First-principles data

crystal & symmetry & case & functional & remark & result & experimental value \\
\hline
orthorhombic CaHgGe & Pnma & - & PET-MAD-S 1.6 (machine-learned potential) & without LO-TO splitting & ω$_{max}$(Γ) 200 1/cm & - \\
monoclinic PtSeS & P2/m & P2/m ordering, 67% unlike pairs & rev-vdW-DF2 & doubtful: the gap is so narrow that the bands may be crossed or inverted & calculated lowest direct bandgap 0.556 eV & - \\
rhombohedral ScTi$_{2}$VO$_{6}$ & R3 & R3 ordering, 88% unlike pairs & DFT (r2SCAN) & - & electronic density of states near the Fermi level (within about 0.4 eV) 0.457 states/eV per atom; spin polarisation near the Fermi level 67.20 %; maximum site-projected spin moment 2.364 μB; ΔE relative to the R3 ordered structure (100% unlike pairs) 4.884 meV per atom & - \\
La2PtBi2 & P63/mmc & - & MS0 & doubtful: it includes the strain energy of another functional's geometry & ΔH$_{f}$ -1.1 eV atom⁻¹ & - \\
hexagonal manganese monotelluride (MnTe) & P6$_{3}$/mmc & under biaxial strain of +2% in the (0001) plane, other dimensions fixed & DFT (r2SCAN) & - & maximum site-projected spin moment 4.188 μB & unstrained MnTe (NiAs type, P63/mmc): ordered moment = 5 μB (for Mn) \\
monoclinic Ga$_{8}$Si$_{3}$GeO$_{4}$ & C2 & under biaxial strain of +3% in the (100) plane, other dimensions fixed & optPBE-vdW & - & electronic density of states near the Fermi level (within about 0.4 eV) 0.124 states/eV per atom & - \\
hexagonal B$_{2}$Cl$_{3}$I$_{3}$ & P$\bar{6}$ & 0.5 GPa & B3LYP & - & calculated lowest direct bandgap 4.236 eV & - \\
Hf2Sn3S4Se6 & P3m1 & +1.5% biaxial strain in the (0001) plane, other dimensions held & PET-OMat-S+D3(BJ) (machine-learned potential) & - & E$_{strain}$ 4.761 meV per atom; mean in-plane normal stress in the tension-positive convention 2.040 GPa & - \\